With RPBE ΔSCF on r2SCAN+rVV10 geometries, we obtain for a surface Ir atom (bonded to 9 Ir, and to O of the adsorbate; level with the adsorbate-free surface's top heavy atom) beside intact adsorbed H2O2 on bare Ir(111) (coverage 0.98 per nm²) (remark: at best metastable, as a reacted form is lower) an Ir 4f7/2 binding energy (referenced to the Fermi level, calibrated to one measured line) of 60.64 eV and an Ir 4f7/2 CLS relative to the substrate component of -0.16 eV.